Calculated properties

* K₂ZrH₆ (Ama2): r2SCAN meta-GGA average Bader charge of K 0.80 e, average Bader charge of Zr 2.04 e, average Bader charge of H -0.61 e
* NbPd₅Cu₂ (I4/mmm): r2SCAN meta-GGA average Bader charge of Nb 1.53 e, average Bader charge of Pd -0.38 e, average Bader charge of Cu 0.19 e
* La₃Cu₄Sn₂Ge₂ (Immm): r2SCAN meta-GGA average Bader charge of La 1.46 e, average Bader charge of Cu -0.31 e, average Bader charge of Sn -0.58 e, average Bader charge of Ge -0.99 e
* TaNi₉In₂ (P4/mmm): r2SCAN meta-GGA average Bader charge of Ta 1.35 e, average Bader charge of Ni -0.27 e, average Bader charge of In 0.54 e